DFT results

compound	functional	remark	result	measured
In0.1875Al0.8125Sb/In0.5Al0.5Sb on Al0.6875Ga0.3125Sb(001)	HSE06+SOC	-	barrier height for electrons going from the first layer to the second layer -0.087 eV; barrier height for holes going from the first layer to the second layer -0.200 eV; computed bandgap of the first layer 1.368 eV; computed bandgap of the second layer 1.082 eV	-
I41md TaAs(101) on Pmn21 Cu2MgSiS4(110)	r²SCAN+rVV10	-	d_min (film–substrate) 2.29 Å; interface dipole potential 0.20 eV	-
hexagonal MoS2(0001)/zinc-blende AlSb(111)B stack	r²SCAN+rVV10 with HSE06 band edges	-	barrier height for holes going from the film to the substrate -0.85 eV; barrier height for electrons going from the substrate to the film -0.95 eV	-
F-43m SiC(110) on C2/m Ga2O3(100)	r²SCAN+rVV10 with HSE06 band edges	-	barrier height for holes going from the film to the substrate 3.04 eV; barrier height for electrons going from the substrate to the film 1.10 eV	the interface of SiC with Ga2O3 (amorphous): valence band offset = 2.8 eV (SiC's edge is the higher, amorphous Ga2O3 with 6H-SiC, by PVD, XPS Kraut method), conduction band offset = 0.89 eV (SiC's edge is the higher, amorphous Ga2O3 with 6H-SiC, by PVD, XPS Kraut method)
Rh(001) on MgTiO3(10−14) (ilmenite structure)	r²SCAN+rVV10 with HSE06 band edges	-	n-type barrier height 1.62 eV	-
Ta2Ni/α-Ga2O3(0001) Schottky contact	r²SCAN with HSE06 band edges	this method failed its lab check	n-type barrier height -0.01 eV; p-type barrier height 4.63 eV	-
YCu2/AlGaN2(0001) Schottky contact	DFT (r2SCAN)	-	interfacial energy per unit area (γ_int) 0.39 J/m²	-
In0.1875Ga0.8125As0.625P0.375/In0.375Ga0.625As0.75P0.25, strained to GaAs (001)	HSE06+SOC	-	barrier height for electrons going from the first layer to the second layer -0.205 eV; barrier height for holes going from the first layer to the second layer -0.158 eV; computed bandgap of the first layer 1.461 eV; computed bandgap of the second layer 1.098 eV	-
tetragonal Ba3In2O6(001)/cubic ZrO2(111) stack	r²SCAN+rVV10 with HSE06 band edges	-	barrier height for holes going from the film to the substrate -0.14 eV; barrier height for electrons going from the substrate to the film -3.02 eV	-
cubic AlAs(110)/tetragonal ZnSiAs2(110) stack, lattice match 3	r²SCAN+rVV10 with dielectric-dependent hybrid r²SCAN band edges	this method missed its lab check	barrier height for holes going from the film to the substrate -0.41 eV; barrier height for electrons going from the substrate to the film 0.05 eV	-
a-ZrO2 with a largely disordered La3Lu overlayer	r²SCAN with HSE06 band edges	a learned potential made the glass; doubtful	p-type barrier height 4.338 eV	-
Al/Ge(111) Schottky contact	r²SCAN with HSE06 band edges	-	n-type barrier height 0.55 eV; p-type barrier height 0.10 eV	Al on Ge: Schottky barrier for electrons = 0.48 eV (300 K), Schottky barrier for holes = 0.18 eV (interface Fermi level above valence band maximum)